DFT results

Formula	Space group	System	Functional	Remark	Result
hexagonal Ni$_{2}$AsSe$_{2}$	P6$_{3}$/mmc	nanosheet, 4 monolayers	r2SCAN	-	theoretical band gap E$_{g}$ 0.0 eV
trigonal Zr$_{2}$Sn$_{3}$S$_{5}$Se$_{5}$	P3m1	neutral Se vacancy (VSe) (site 1 of 5), 45-atom supercell, referenced to the pure elements	r2SCAN+D3(BJ)	-	formation energy 1.6 eV
Nb2C	Pnma	(010) surface, 4.6 Å film	r2SCAN	-	DOS within ~0.2 eV of E$_{F}$ 0.505 states/eV per atom
orthorhombic Mg$_{3}$Al$_{13}$	Amm2	-	PBEsol	doubtful: the k-mesh, or the interpolation on it, may be too coarse	DOS within ~0.4 eV of E$_{F}$ 0.339 states/eV per atom